DFT results

## Mg1 N4 Sr1 Ti2 in P4mm, No. 99
DSH results
calculated energy band gap: 2.05 eV

## Co1 Cu2 Pt6 W3 in Cmmm, No. 65
r2SCAN results
total magnetic moment per atom: 0.20 μB per atom